First-principles data

Within PET-OMAD-S (machine-learned potential), a neutral Zr-on-Al antisite (site 2 of 3) in Zr2NiAl8 in P4/mmm (44-atom cell, from the pure elements) is found to have a defect formation energy of 0.34 eV.